First-principles data

Crystal  Symmetry  Functional  Volume [Å³ per atom]
PtWS4  C2/m  rev-vdW-DF2  18.9